r2SCAN run on lithium chromium titanium oxide Li4Cr2Ti3O11 [C2/m] finished: mass density = 3.85 g/cm3, E_hull (compound itself excluded from the hull) = 71 meV atom⁻¹, atomization energy per atom = 5.69 eV per atom
r2SCAN run on intermetallic VFe3 [P42/mnm] finished: mass density = 7.50 g/cm3, E_hull (compound itself excluded from the hull) = 7 meV atom⁻¹, atomization energy per atom = 4.77 eV per atom, Fermi-level density of states = 0.36 per eV per atom
r2SCAN run on calcium palladium germanide CaPd2Ge2 [I4/mmm] finished: mass density = 7.05 g/cm3, E_hull (compound itself excluded from the hull) = -35 meV atom⁻¹, atomization energy per atom = 4.34 eV per atom, Fermi-level density of states = 0.50 per eV per atom
PBEsol, at 300 K with vibrations run on yttrium technetium nickel silicide Y3Tc5NiSi6 [F222] finished: finite-temperature volume V at room temperature (DFT-PBEsol, vibrations included) = 16.50 Å³/atom
r2SCAN+U run on SrLaNiRuO4 [I-4m2] finished: heat of formation = -2.2 eV per atom
r2SCAN+rVV10 run on rubidium mercury oxide Rb2HgO2 [P42/mcm] finished: calculated band-gap energy = 2.3 eV
r2SCAN+D4 run on PI3Cl2 [Pmmn] finished: heat of formation = -0.4 eV per atom
a learned potential, quasi-harmonic to first order, on a structure that the potential relaxed and DFT didn't run on rock-salt barium selenide finished: coefficient of linear thermal expansion parallel to c at room temperature (machine learning force field) = 12.1 ppm/°C
r2SCAN+rVV10 run on thallium lead telluride Tl2Pb2Te3 [Fdd2] finished: heat of formation = -0.4 eV per atom
r2SCAN run on cobalt iron selenide CoFe2Se4 [I-4] finished: mass density = 4.96 g/cm3, atomization energy per atom = 3.77 eV per atom
r2SCAN+U run on NiMn(SeO3)2 [P21/c] finished: heat of formation = -1.3 eV per atom
HSEsol run on TlAl2TeBr5 [Pm] finished: magnetic moment = 0.0 μ_B/atom